Simulation summary

## chlorinated monoclinic HfO2(-111), with 2.3 terminal Cl and 6.9 bridging Cl per nm², reaction Cl* + Hf(MeCp)2Me(OMe) → OMe* + Hf(MeCp)2MeCl (Hf(MeCp)2Me(OMe) = methoxo(methyl)bis(methylcyclopentadienyl)hafnium), 1.31 nm² cell, gas at 10 Pa
transition-state theory on ωB97M-V//r²SCAN+rVV10 results
remark: r2SCAN+rVV10 missed its lab check on sticking probabilities; includes the strain of a crowded layer; with estimated vibrations
log10 of the net rate per site in s⁻¹, ignoring competing reactions (150 °C): -16.9
log10 of the net rate per site in s⁻¹, ignoring competing reactions (250 °C): -14.5
log10 of the net rate per site in s⁻¹, ignoring competing reactions (350 °C): -12.8
log10 of the net rate per site in s⁻¹, ignoring competing reactions (450 °C): -11.6